crystal	space group	case	method	result
Na2FePtO4(OH)	C2/m	-	PET-OMat, harmonic, on a structure that the potential relaxed and DFT didn't	MLIP-predicted lowest ω_opt(Γ) (< 0 if imaginary) 73 cm⁻¹; highest Γ-point phonon frequency without LO-TO splitting (machine-learning potential) 3456 cm⁻¹; lowest cell-doubling zone-boundary phonon frequency (MLIP, imaginary modes shown as negative) 33 cm⁻¹; MLIP minimum phonon frequency ω_min (negative if imaginary, otherwise 0) 0 cm⁻¹; MLIP maximum phonon frequency 3461 cm⁻¹; average vibrational frequency calculated with a machine-learned force field 459 cm⁻¹
KNi2P2	I4/mmm	compare: structure	DFT-LDA	LDA equilibrium volume 17.03 Å³/atom; LDA formation energy -0.562 eV/atom
CdInS2Cl	P3m1, #156	-	rev-vdW-DF2	heat of formation -0.79 eV/atom
TcO2·2H2O	C2/m, #12	-	r2SCAN+rVV10	crystal density 3.98 g/cc; energy relative to competing phases 64 meV atom⁻¹; energy of cohesion 4.26 eV/atom
ordered Sr0.5Ca0.5Al	Amm2, #38	-	r2SCAN meta-GGA	magnetization M 0.00 μB per atom
FeSbO3	P2/c	-	r2SCAN meta-GGA	crystal density 4.82 g/cc; energy relative to competing phases 52 meV atom⁻¹; energy of cohesion 4.64 eV/atom
Cr2TiO6	Fddd, #70	-	DFT (PBE)	heat of formation -2.21 eV/atom
SrSbO2I	Cmcm, #63	-	HSE06 hybrid DFT	calculated lowest direct bandgap 3.87 eV; crystal density 5.47 g/cc; energy relative to competing phases -42 meV atom⁻¹